DFT results

Ru(0001) (clean surface), C atom (in C4H11OSi; bonded to 3 H and Si, and to Ru of the surface) of reacted SiMe3(OEt) (split into C4H11OSi (on Ru) and CH3 (on Ru)), adsorbed at a surface density of 0.99 × 10¹⁴ per cm² by r2SCAN ΔSCF on r2SCAN+rVV10 geometries (remark: its lab check passed, but had no case like this; other products may be lower) -> C 1s XPS peak position on a Fermi-referenced binding-energy scale calibrated with one measured line 283.55 eV
hydroxylated α-cristobalite SiO₂(101) (single silanols, 4.9 OH/nm²), C atom (in C3H9O3Si; bonded to 3 H and Si; one of 2 alike) of the adsorbed product of the step O-SiMe3* + O3 → O-SiMe2(CH2-OOOH)* (earlier: SiMe3(NMe2) binds at O-H and loses NMe2 as HNMe2), adsorbed at a surface density of 0.61 × 10¹⁴ per cm² by r2SCAN ΔSCF on r2SCAN+rVV10 geometries (remark: its lab check passed, but had no case like this; the product may have lower forms) -> E_B(C 1s) (adsorbate-free surface E_vac = 0, calibrated to one experimental line) 289.70 eV